Simulation summary

Formula; Space group; System; Theory; Remark; Result
intermediate of the gas-phase ligand exchange Pt(CH3)2(cod) + GeH4 → PtH(CH3)(cod) + GeH3CH3; -; "singlet, whose only reacting bonds are the old Pt-C and the new Pt-H; cod: 1,5-cyclooctadiene"; ωB97X-D3(BJ); -; "d(Pt–C) for the bond broken by the reaction 2.08 angstrom; Mayer bond order of the Pt–C bond broken in the reaction 0.93; d(Ge–H) for the bond broken by the reaction 2.58 angstrom; Mayer bond order of the Ge–H bond broken in the reaction 0.08; Pt-H internuclear distance for the bond formed in going from reactants to products 1.56 angstrom; bond order (Mayer) of the Pt–H bond formed on going from reactants to products 0.81"
Sc impurity at the coincidence-matched Cu(111)/Ta(110) (bcc) heterointerface; -; Γ = 1/0.78 atoms/nm², 14:10 interface supercell, twisted by 10.2°, Ta lattice strained 3.1% and -2.7%; r2SCAN meta-GGA; "not checked against measurements; an idealized interface, with no sites tried inside the Ta"; solute binding energy at the most stable site relative to a substitutional site in bulk Cu, negative if bound -0.29 eV
surface reaction cyclo[CH(SiH)CHCHCHCH]* → (C5H5)* + SiH* over the Si-terminated (110) plane of Mo5Si3; -; -; harmonic transition-state theory on rev-vdW-DF2; this method missed its lab check on barriers; "log10 of the forward rate constant in s⁻¹ at 200 °C 3.7; log10 of the forward rate constant in s⁻¹ at 300 °C 5.3; log10 of the forward rate constant in s⁻¹ at 400 °C 6.5; lg(k_rev/s⁻¹) at 300 °C, site-normalised, unit coverages 6.9"
F-43m InSb host with zinc incorporated at 6.25% of the indium lattice positions (9.0×10²⁰ cm⁻³); -; neutral dopant repeated periodically, cell clamped at the dopant-free r2SCAN+rVV10 lattice, SO coupling ignored; LAK on r2SCAN geometries; not checked against measurements; "host-core-aligned shift of the valence band maximum (VBM) with doping 0.087 eV; unfolded spectral weight of the valence band maximum 99 %; Zn contribution to the valence band maximum 1.6 %; ΔE_C on doping (host-core aligned) 0.074 eV; unfolded spectral weight of the conduction band minimum 100 %; percentage contribution of zinc to the conduction band minimum (CBM) 2.4 %"
low-density a-InGaZnO4 (5.24 g/cm³) with interstitial H; -; 168-atom supercell, sample 5; DD-PBE0 + transition-state theory with r2SCAN prefactors; "a learned potential made the glass; the activation energy is too high, to judge by measurements"; "lg(D / cm² s⁻¹) at 100 °C for q = +1 -15.8; lg(D / cm² s⁻¹) at 200 °C for q = +1 -12.8; lg(D / cm² s⁻¹) at 300 °C for q = +1 -10.9; lg(D / cm² s⁻¹) at 400 °C for q = +1 -9.5"
diffusion of the interstitial H along the Σ5 (310)[001] symmetric tilt grain boundary in CsCl-type RuAl; -; -; RPBE; not checked against measurements; "[001] migration barrier 0.35 eV; [1-30] migration barrier 0.72 eV; migration barrier along the easiest direction, referenced to bulk 0.16 eV; migration barrier in the easiest direction minus the bulk's, plus the segregation energy -0.30 eV"
monoclinic HfO2; P21/c; F on O's site next to Sc on Hf's site, charge +1, spin 1/2, on the O site with 3 Hf at a mean 2.08 Å, about C1 symmetry, nucleus: O with 3 Hf at 2.05 to 2.12 Å, 2.72 Å from the atom with the most spin; DD-PBE0 on HSE06 geometries; -; "¹⁷O A_iso -4.12 MHz; ¹⁷O dipolar hyperfine coupling T (A∥ = a_iso + 2T) -7.29 MHz; e²qQ/h for ¹⁷O 0.69 MHz; atomic spin population (Voronoi partitioning) 0.041 electrons"
ScAl7N8; Cm; Br on N's site, an ordered alloy, on the 2a site with 4 Al neighbours at a mean 1.94 Å, in the growth that favours it most, with chemical potentials relative to the elements of -2.19 eV for Br and -3.05 eV for N; r2SCAN with HSE06 band edges + a polaron self-interaction correction; "the host itself is unstable; the chemical potentials are unsure; not converged with the cell's size; not checked against measurements"; defect formation energy at the valence band maximum (q = +1) 1.82 eV